Q: What does DFT (PBEsol) give for the band of the bend of OH bonded to two Hf (the 4th highest in wavenumber of 5 such; one mode per cell) at the reacting site before the step O-H* + MoO2Cl2 → O-MoO2Cl* + HCl on amorphous HfO$_2$ surface model (OH coverage = 6.7 nm⁻²) (cell covering 1.2 square nanometres) (remark: not checked against measurements; one small patch, and a learned potential made the glass)?
A: The IR intensity per cell from the dynamic dipole normal to the surface is 25 km/mol.

Task: estimate the r2SCAN+rVV10 result for an NbOI2-type monolayer of NbOClBr (Cl and Br on alternate bridges, with the metals paired across Cl) (in a form that is antipolar, with alternate rows of cells reversed, on the polar form's lattice) (remark: not checked against measurements).
Answer: energy relative to the polar phase 0.6 meV per 8-atom cell